Q: What does rev-vdW-DF2 give for Pb5S3SnTe3 (No. 156) (uniaxial [0001] strain of +1.2%)?
A: The computed smallest direct gap is 0.483 eV.

Task: estimate the B1WC result for Li6O6Te (No. 148).
Answer: computed smallest direct gap 5.196 eV

Q: What does r2SCAN+D3(BJ) give for C6H2Ga2Cl2O4 (No. 2)?
A: The computed smallest direct gap is 1.689 eV.

Q: What does MS2 give for GaAl4BP6 (Cm) (+2% uniaxial strain along [010])?
A: The computed smallest direct gap is 1.560 eV.

Q: What does DFT (LDA) give for Ge2Hg2OSe (No. 11) (remark: doubtful: the gap is so narrow that the bands may be crossed or inverted)?
A: The computed smallest direct gap is 0.343 eV.

Q: What does hybrid DFT (HSE06) give for CsLaSn2O6 (P4/mmm)?
A: The computed smallest direct gap is 2.884 eV.

Task: estimate the revPBE0 result for In2Al4As3P3 (P3m1).
Answer: computed smallest direct gap 2.639 eV

Q: What does SCAN0 give for Kr (R-3m)?
A: The computed smallest direct gap is 9.784 eV.
In the lab, Kr (solid, Fm-3m) shows a band gap of 11.6 eV (single crystal).

Task: estimate the hybrid DFT (HSE06) result for PtZrSe3Te (Pm) (+1.5% uniaxial strain along [001]) (remark: doubtful).
Answer: computed smallest direct gap 0.333 eV

Task: estimate the PBE0 result for ordered LaTa0.5Nb0.5O4 (No. 5) (+1.6% biaxial strain parallel to (100), zero out-of-plane strain).
Answer: computed smallest direct gap 6.355 eV

Q: What does DD-r2SCANH give for GeMn2Se4 (No. 121)?
A: The computed smallest direct gap is 2.227 eV and the largest spin moment on one atom is 4.278 μB.

Q: What does hybrid DFT (HSE06) give for Al3As4Ga4N3 (No. 44)?
A: The computed smallest direct gap is 0.712 eV.

Task: estimate the DFT-PBEsol result for W3MoO12 (I4mm) (+2% biaxial strain in the (110) plane).
Answer: computed smallest direct gap 0.311 eV

Task: estimate the DFT (r2SCAN) result for a two-dimensional crystal of ordered GeSe0.5Te0.5.
Answer: computed smallest direct gap 0.827 eV

Task: estimate the SG4 result for Al2Ga3InN6 (No. 21) (under biaxial strain of -2% in the (001) plane).
Answer: computed smallest direct gap 1.756 eV

Task: estimate the DFT (r2SCAN) result for MgHgZnSe3 (Imm2).
Answer: computed smallest direct gap 1.110 eV